Simulation summary

r2SCAN meta-GGA predicts that YPd3Si (space group P4mm) has a nearest neighbours (Pd–Si) of 2.29 Å and a nearest neighbours (Y–Pd) of 2.98 Å. r2SCAN meta-GGA predicts that monoclinic La2Fe2Si2N (space group #12) has an elastic constant (C11) of 203 GPa, an elastic constant (C12) of 41.5 GPa, an elastic constant (C13) of 32.8 GPa, an elastic constant (C22) of 173 GPa, an elastic constant (C23) of 72.5 GPa and an elastic constant (C33) of 135 GPa. r2SCAN meta-GGA predicts that Sr2AmRuO6 (space group P21/c) has a calculated whole band gap of the insulating spin of 3.04 eV. HSE06 hybrid DFT predicts that triclinic Ti2ON2 (space group #1) has a calculated least direct gap of 2.09 eV and a calculated band gap with spin-orbit coupling of 2.03 eV.